Simulation summary

C₂₆H₈I₂F₁₄N₂O₄ [P1̄, no. 2]; OFR2 (remark: doubtful); reciprocal of the direction-averaged inverse hole effective mass 4.973 m0
NaMg₃CdP₃ [Pmm2, no. 25]; mBEEF; reciprocal of the direction-averaged inverse hole effective mass 0.532 m0
IrAlCl₆ [C2/m, no. 12]; r2SCAN+rVV10 (remark: doubtful); reciprocal of the direction-averaged inverse hole effective mass 2.851 m0
Ba₃SrZn₃Cl₁₄ [P31m, no. 157]; GGA-PBEsol (remark: doubtful); reciprocal of the direction-averaged inverse hole effective mass 2.094 m0
CdAs₂ [Pna2₁, no. 33]; LAK (remark: doubtful); reciprocal of the direction-averaged inverse hole effective mass 0.632 m0 [experimental value: CdAs2 (tetragonal, I4122): hole mass 0.094 m_e (single crystal, longitudinal, cyclotron resonance)]
C₂H₆O₆ [P2₁/c, no. 14]; vdW-DF-C09 (remark: doubtful); reciprocal of the direction-averaged inverse hole effective mass 1.742 m0
CuVF₆ [R3̄, no. 148]; TM (remark: doubtful); reciprocal of the direction-averaged inverse hole effective mass 1.175 m0
C10H12P2O8S2 [P-1]; rVV10 (remark: doubtful); reciprocal of the direction-averaged inverse hole effective mass 4.049 m0
CdHgZn3Se5 [Imm2], +1% biaxial strain in the (001) plane; mBJ; reciprocal of the direction-averaged inverse hole effective mass 0.400 m0
La₃Ta₂N₅O₂ [I4/mmm, no. 139]; GGA-PBEsol; reciprocal of the direction-averaged inverse hole effective mass 0.205 m0
ordered WSe₁.₂₅Te₀.₇₅ [Cm, no. 8], +2.4% uniaxial strain parallel to [010]; r2SCAN+D3(BJ); reciprocal of the direction-averaged inverse hole effective mass 0.915 m0; elastic strain energy 6.154 meV per atom; uniaxial stress (+ tensile, − compressive) 3.607 GPa
MnGe₄Se₅ [I4, no. 79]; r2SCAN meta-GGA (remark: not the ground state); reciprocal of the direction-averaged inverse hole effective mass 0.215 m0; elastic modulus C11 107.3 GPa; elastic modulus C12 9.02 GPa; elastic modulus C13 -2.91 GPa; elastic modulus C33 72.58 GPa; elastic modulus C44 -308.1 GPa
SrC₄O₄ [I4₁/amd, no. 141]; r2SCAN meta-GGA (remark: doubtful); reciprocal of the direction-averaged inverse hole effective mass 3.259 m0
C6H2Br4 [P21/c]; DFT-LDA (remark: doubtful); reciprocal of the direction-averaged inverse hole effective mass 1.235 m0
orthorhombic-I ZrO2 [Pbca], -1.6% biaxial strain in the (001) plane; r2SCAN meta-GGA (remark: doubtful); reciprocal of the direction-averaged inverse hole effective mass 2.179 m0; elastic strain energy 7.419 meV per atom
SnMg₅Se₄Te₂ [P3m1, no. 156]; GGA-PBEsol; reciprocal of the direction-averaged inverse hole effective mass 1.603 m0